Simulation summary

CoNi4 [I4/m]
functional: GGA-PBEsol
net magnetic moment: 0.82 μB per atom

S2V [I-42d]
functional: TPSS
net magnetic moment: 0.33 μB per atom

CeCu2SiGe [I4mm]
functional: GGA-PBE
net magnetic moment: 0.09 μB per atom

AuCoFe2 [Pmmm]
functional: GGA-PBEsol
net magnetic moment: 1.76 μB per atom

FeI2, sheet, two layers, parallel, I over a deeper I
functional: r²SCAN
net magnetic moment: 1.33 μB per atom

CoFe [P-6m2]
functional: RPBE
remark: doubtful
net magnetic moment: 1.25 μB per atom
measured: CoFe (CsCl type (B2), Pm-3m): saturation moment per atom 2.35 μB (atomically ordered)

Cd2MnNiO4 [P3m1], periodic 1/1 multilayer
functional: rSCAN
remark: not the ground state
net magnetic moment: 0.85 μB per atom

AsMn2Sb [P-3m1], periodic 4/4 multilayer
functional: GGA-PBEsol
net magnetic moment: 1.31 μB per atom

Bi2MnTe4, sheet, 2L, θ = 180°, Te atop Te
functional: PBE+D3(BJ)
net magnetic moment: 0.71 μB per atom

CoFeMn [I4mm]
functional: GGA-PBE
remark: doubtful: the cells may be in different spin or electronic states, so their differences needn't come from the stated change
net magnetic moment: 0.52 μB per atom

CaFe2O4Sr [P4/mmm], periodic 2/2 multilayer
functional: r²SCAN
net magnetic moment: 0.86 μB per atom

MgVAsP [P-6m2], 2 + 2 superlattice
functional: revPBE
net magnetic moment: 0.00 μB per atom

CoNiPdPt [Pmmm]
functional: LDA
net magnetic moment: 0.84 μB per atom

Ta2MoCo [Fm-3m]
functional: LDA
net magnetic moment: 0.21 μB per atom

CCr2N3Ti2 [Cmmm], periodic 1/1 multilayer
functional: revTPSS
net magnetic moment: 0.43 μB per atom

GdO3Sc [P3m1], periodic 1/1 multilayer
functional: RPBE+U
net magnetic moment: 1.40 μB per atom